Simulation summary

Formula & Space group & Case & Method & Remark & ΔE$_{sub}$ [eV] \\
\hline
monoclinic NpNi$_2$ & C2/m & Zr dopant on a Np site (ZrNp), 1 of 12 replaced & DFT-LDA & doubtful: it includes the strain energy of another functional's geometry & -1.28 \\
Ca2Y3S6 & C2/m & Cl substituting for S (site 2 of 2), 1 in 18 & DFT (PBEsol) & - & 0.57 \\